Computed values

When Mn5PdS8 in C2/m, monoclinic is calculated with r2SCANh (remark: the magnetic order is undecided), the magnetic moment per atom is 0.00 μB per atom.

When MgB4 in Pnma is calculated with HSE06, the calculated lowest direct bandgap is 1.11 eV.

When Zr2TiN3 in Immm, orthorhombic is calculated with linear response in PBEsol, the electron-phonon coupling strength is 0.81.

When PrPtIn in P-62m, hexagonal is calculated with r2SCAN, with independent particles, the film extinction coefficient at 365 nm is 2.75 and the optical constant n of the film at a wavelength of 365 nm is 2.59.

When β-silver metavanadate in Cm, monoclinic is calculated with HSE06, the calculated electronic band gap is 3.36 eV.

We ran phonons alone in r2SCAN, at 300 K on CaY2Pd3Al3 in Amm2, orthorhombic and found that its r2SCAN electron mean free path at 300 K, including any spin-orbit correction is 4.3 nm and its phonon contribution to the electrical resistivity at 300 K is 37.74 μΩ-cm.

As measured, Fe3O4 (inverse spinel, Fd-3m) has a density of 5.2 g/cm³. We ran r2SCAN+U on h-iron(II,III) oxide in Cmcm, orthorhombic and found that its crystal density is 5.56 g cm⁻³ and its energy above the lowest-energy combination of other phases is 91 meV atom⁻¹.

We ran r2SCAN+U on BaCu(SeO3)2 in C2/c, monoclinic and found that its E_form is -1.53 eV atom⁻¹.

When BaMn6O12 in C2/m, monoclinic is calculated with r2SCAN+U, the maximum local moment m_max is 3.28 μB, the magnetization is 0.00 T and the min(E_non-FM) − E_FM is -7 meV per magnetic atom.

We ran r2SCANh, of the electrons alone, at long wavelengths on NaAl5Ti2O12 in Pbam, orthorhombic and found that its optical birefringence is 0.170 and its index of refraction is 1.861.

We ran r2SCAN on K2NaAs in P63/mmc and found that its E_form is -0.52 eV atom⁻¹.

When La4Ga6O15 in Ima2, orthorhombic is calculated with PBEsol, the magnetic moment per atom is 0.00 μB per atom.